Calculated properties

| Formula | Space group | System | Method | Result |
|---|---|---|---|---|
| cubic Ag1 Ge1 Rh2 | Pm-3m | - | DFT (PBEsol) | atomic volume 14.4 Å³/atom |
| CsCN5O2 | Cc | on the lattice of RbCN5O2 | HSE03 | theoretical energy band gap 4.17 eV |